Simulation summary

With r2SCAN+rVV10, we obtain for a (0001) slab of Sn$_5$Te$_6$ in R$\bar{3}$m, rhombohedral (outermost layer Te, subsurface Sn) an outer atoms move out from slab middle (Te) of -0.03 Å.

With r2SCAN with HSE06 band edges, we obtain for P on Si's site in olivine-type Mg2SiS4 in Pnma an emission width at 300 K (hole capture at charge -1) of 0.58 eV.

Calculations on a substitutional strontium impurity at the hafnium site complexed with a substitutional nitrogen impurity at the oxygen site in m-HfO$_2$ with r²SCAN yield a metastable transition level above valence band (+2/+1) of 1.31 eV, a metastable transition level above valence band (-1/-2) of 1.85 eV and a metastable transition level above valence band (-2/-3) of 1.85 eV.

With r²SCAN, we obtain for a (100) slab of BaSn(AsO$_4$)$_2$ in C2/m, monoclinic (outermost layer O, subsurface O, from the bulk band edges) an electron affinity of 5.4 eV.